Computed values

We ran DFT (r2SCAN) on an O atom (bonded to 2 In and 2 Zn; 2.97 Å from the defect) at an O vacancy holding one H (charge +1; as H on metal; the missing O was bonded to 1 Ga and 2 Zn; nearest metals Ga at 1.7 Å, Zn at 2.0 Å, Ga at 3.0 Å, Zn at 3.1 Å and Ga at 3.7 Å) in low-density amorphous InGaZnO$_4$ (5.53 g/cm³) (remark: not checked against measurements; a learned potential made the glass; without the cell's charged background, about 0.2 eV higher per unit of positive charge; with the core hole its sign may differ) and found that its O 1s binding energy shift in the initial-state approximation, relative to the O mean in the pristine film is 0.62 eV and its initial-state ΔBE(O 1s) vs. the same atom without the defect is 0.10 eV.